DFT results

Compound & Space group & Theory & Result \\
\hline
tetragonal CdAg$_2$GeS$_4$(101) surface & I-4 & DFT (r2SCAN) & surface energy 0.4 J/m² \\
orthorhombic GaMo$_5$C$_2$ & Immm & time-dependent r2SCAN & main peak of electron energy loss by TDDFT 24.7 eV \\
rhombohedral Sn$_2$InS$_4$ & R-3m & r2SCAN+rVV10 & net magnetic moment 0.0 μB per atom \\
Hf4AlC3 & P63/mmc & DFT (r2SCAN) & calculated band gap 0.0 eV \\